DFT results

We ran r2SCAN-L on a neutral Ca vacancy in CaMg6La (P-6m2) (48-atom cell, from the pure elements) (remark: doubtful: it includes the strain energy of another functional's geometry) and found that its E_f is 1.39 eV.

When a neutral P vacancy (site 2 of 2) in In5P3Sb2 (C2) (40-atom cell, from the pure elements) is calculated with GGA-PBEsol, the E_f is 1.76 eV.

We ran MS-PBEl on a neutral hydrogen interstitial defect (H_i) in SnMoTe4 (P-6m2) (24-atom supercell, elemental reference states) (remark: doubtful: it includes the strain energy of another functional's geometry) and found that its E_f is 0.81 eV.

We ran HSE on neutral interstitial rhodium (Rh_i) in RhIn5 (I4/mcm) (indium-rich, 24 atoms/cell) (remark: doubtful: it includes the strain energy of another functional's geometry) and found that its E_f is 0.43 eV.

When a neutral gallium vacancy defect (Vac_Ga) (site 2 of 3) in InGa3AsSb3 (Pmm2) (32-atom supercell, elemental reference states) is calculated with GGA-PBEsol, the E_f is 1.79 eV.

We ran r2SCAN+D3(BJ)-ATM on a neutral zinc vacancy defect (Vac_Zn) (site 1 of 4) in CaSc2Zn9 (C2/m) (36-atom supercell, elemental reference states) and found that its E_f is 1.92 eV.

When a neutral zirconium antisite on the gallium site (Zr_Ga) in Zr4GaC2 (Cmcm) (42-atom supercell, elemental reference states) is calculated with r²SCAN, the E_f is 3.42 eV.

We ran HSE on a neutral oxygen vacancy defect (Vac_O) (next to 2 O, 1 Ru and 2 W) in RuWO5 (Pmma) (28-atom supercell, elemental reference states) (remark: doubtful: it includes the strain energy of another functional's geometry) and found that its E_f is 3.35 eV.

We ran r2SCAN+SOC on a neutral rhodium antisite on the zinc site (Rh_Zn) in RhZnSn (F-43m) (24-atom supercell, elemental reference states) and found that its E_f is 0.58 eV.

We ran GGA-PBEsol on a neutral arsenic vacancy defect (Vac_As) (site 2 of 4) in Ga2AlAs3 (R3) (48-atom supercell, elemental reference states) and found that its E_f is 3.42 eV.

We ran r2SCAN+SOC on a neutral strontium antisite on the lanthanum site (Sr_La) (site 2 of 3) in SrLa3Au4 (P4/mmm) (32-atom supercell, elemental reference states) (remark: doubtful: it includes the strain energy of another functional's geometry) and found that its E_f is 0.06 eV.

We ran GGA-PBEsol on a neutral arsenic vacancy defect (Vac_As) (site 1 of 3) in GaAl5P3As3 (Pmm2) (24-atom supercell, elemental reference states) and found that its E_f is 3.69 eV.

We ran r2SCAN+rVV10 on a neutral Co-on-Al antisite (next to 4 Co and 4 Ta) in TiTaCo2Al4 (P4mm) (32-atom cell, from the pure elements) and found that its E_f is 0.80 eV.

When a neutral silver antisite on the aluminum site (Ag_Al) (site 2 of 2) in Ag2Al (P-62m) (aluminum-rich, 27 atoms/cell) is calculated with OFR2 (remark: doubtful: it includes the strain energy of another functional's geometry), the E_f is -0.07 eV.

We ran GGA-PBEsol on a neutral silicon vacancy defect (Vac_Si) in RhPtSi (F-43m) (48-atom supercell, elemental reference states) and found that its E_f is 5.02 eV.

When a neutral phosphorus vacancy defect (Vac_P) (site 1 of 6) in ordered NbAs0.25P0.75 (Pm) (32-atom supercell, elemental reference states) is calculated with PET-OMat-S+D3(BJ) (machine-learned potential), the E_f is 4.59 eV.

We ran BEEF-vdW on neutral interstitial tin (Sn_i) in Ca2SnSe4 (Cmmm) (28-atom supercell, elemental reference states) (remark: doubtful: it includes the strain energy of another functional's geometry) and found that its E_f is -0.62 eV.

We ran r²SCAN on a neutral phosphorus vacancy defect (Vac_P) (next to 3 Al and 1 Ga) in GaAl2P3 (P3m1) (24-atom supercell, elemental reference states) and found that its E_f is 4.40 eV.

When a neutral cobalt vacancy defect (Vac_Co) (site 4 of 4) in Fe3Co4Pt2Ni (P4mm) (40-atom supercell, elemental reference states) is calculated with PET-OMat-S (machine-learned potential), the E_f is 1.08 eV.

We ran HSE on a neutral bismuth vacancy defect (Vac_Bi) in Ti6InBi (Amm2) (32-atom supercell, elemental reference states) (remark: doubtful: it includes the strain energy of another functional's geometry) and found that its E_f is 3.94 eV.

We ran r²SCAN on a neutral calcium antisite on the cobalt site (Ca_Co) in Ca3CoRhO6 (R-3c) (44-atom supercell, elemental reference states) (remark: doubtful: the run may have ended in a false, metastable or unconverged electronic or spin state) and found that its E_f is -4.05 eV.

We ran GGA-PBEsol on a neutral aluminum antisite on the iridium site (Al_Ir) (site 3 of 3) in La2Ir4AlSn3 (P-4m2) (30-atom supercell, elemental reference states) and found that its E_f is 0.58 eV.

We ran HSE on a neutral Nb-on-Zr antisite (next to 1 C and 5 N) in Zr5NbCN5 (P4/mmm) (48-atom cell, from the pure elements) (remark: doubtful: it includes the strain energy of another functional's geometry) and found that its E_f is 1.60 eV.

When a neutral silicon vacancy defect (Vac_Si) (4-fold site) in Ba2ZnGa4Si3 (P-4m2) (30-atom supercell, elemental reference states) is calculated with PET-OMAD-S (machine-learned potential), the E_f is 0.08 eV.